DFT results

With DFT-HSE06, we obtain for RuPt4NiSi4 (Amm2, #38) (uniaxially strained by -0.5% along [100]) a density of states within about 0.2 eV of the Fermi level of 0.329 states/eV per atom.
Calculations on NpAsS (P4/nmm) (+0.5% biaxial strain in the (001) plane) with DFT-PBEsol yield a density of states within about 0.2 eV of the Fermi level of 1.788 states/eV per atom, a spin polarisation near the Fermi level of 84.91 %, a largest spin moment on one atom of 3.544 μB, an energy relative to the unstrained cell of 0.834 meV/atom and a mean in-plane stress, positive in tension of 1.381 GPa.
Calculations on Ni3Se4 (R-3m, #166) with vdW-DF2 yield a density of states within about 0.2 eV of the Fermi level of 0.559 states/eV per atom.
With DFT-HSE06, we obtain for Ba2SnBi5 (I4mm, #107) (keeping the Ba2AlBi5 lattice) a density of states within about 0.2 eV of the Fermi level of 0.413 states/eV per atom.
With HISS, we obtain for Ag2F3 (R-3c, #167) (initial symmetry R-3) (remark: doubtful: the run may have ended in a false, metastable or unconverged electronic or spin state) a density of states within about 0.2 eV of the Fermi level of 0.298 states/eV per atom.
Calculations on Cu3PS4 (P-43m, #215) with vdW-DF-cx (remark: doubtful: the average over energy may be far from the value at the Fermi level itself, and can even change the other way) yield a density of states within about 0.2 eV of the Fermi level of 0.215 states/eV per atom.
With DFT-PBEsol, we obtain for TiCr5Al2 (P-4m2) a density of states within about 0.2 eV of the Fermi level of 0.758 states/eV per atom.
With r²SCAN+SOC, we obtain for Ru4AgGa5 (P4/mmm, #123) a density of states within about 0.2 eV of the Fermi level of 0.552 states/eV per atom.
Calculations on Mg3In2Ge3 (Immm, #71) with DFT-PBEsol yield a density of states within about 0.2 eV of the Fermi level of 0.425 states/eV per atom.
With EV93, we obtain for BaMoCl6 (R-3, #148) a density of states within about 0.2 eV of the Fermi level of 0.592 states/eV per atom, a spin polarisation near the Fermi level of 100 % and a largest spin moment on one atom of 1.733 μB.
Calculations on AuSi4Sb2 (C2/m, #12) with rev-vdW-DF2 yield a density of states within about 0.2 eV of the Fermi level of 0.330 states/eV per atom.
With BEEF-vdW, we obtain for Ta6FeAlGa (P-6, #174) (uniaxially strained by +1% along [0001]) a density of states within about 0.2 eV of the Fermi level of 0.590 states/eV per atom.
With DFT-HSE06, we obtain for TaNbVN3 (P3m1, #156) (biaxially strained by +0.5% in the (0001) plane) a density of states within about 0.2 eV of the Fermi level of 0.029 states/eV per atom.
With DFT-r2SCAN, we obtain for ZrCrNb2C4 (C2/m, #12) a density of states within about 0.2 eV of the Fermi level of 0.244 states/eV per atom, a spin polarisation near the Fermi level of -22.11 % and a largest spin moment on one atom of 2.450 μB.
With DFT-r2SCAN, we obtain for TiMoReS6 (P3m1, #156) (1 GPa) a density of states within about 0.2 eV of the Fermi level of 0.329 states/eV per atom, a spin polarisation near the Fermi level of 50.24 % and a largest spin moment on one atom of 0.478 μB.
With DFT-PBEsol, we obtain for La2Pd2Au3 (C2/m, #12) (biaxially strained by +0.75% in the (010) plane) a density of states within about 0.2 eV of the Fermi level of 0.444 states/eV per atom, an energy relative to the unstrained cell of 0.714 meV/atom and a mean in-plane stress, positive in tension of 0.730 GPa.